Calculated properties

DFT-r2SCAN gives Ca2MgGa3Al4 in P-4m2, No. 115 an average QTAIM atomic volume of Ca of 15.0 Å³, an average QTAIM atomic volume of Mg of 7.0 Å³, an average QTAIM atomic volume of Ga of 31.6 Å³ and an average QTAIM atomic volume of Al of 18.6 Å³.